WC gives NbTaLiNaS6 (space group R3, No. 146) (remark: doubtful: it includes the strain energy of another functional's geometry) an energy relative to the composition-weighted average of Li2TaNbS6 and Na2TaNbS6 in their R3 forms of 12.39 meV per atom.